Computed values

With HSE06, we obtain for an interstitial Ti atom in fluorite cerium dioxide a d$_{NN}$(Ti–O) at q = +4 of 1.85 Å, a d$_{NN}$(Ti–O) at q = +2 of 2.23 Å, a d$_{NN}$(Ti–O) at q = +1 of 2.17 Å and a d$_{NN}$(Ti–O) at q = 0 of 2.17 Å.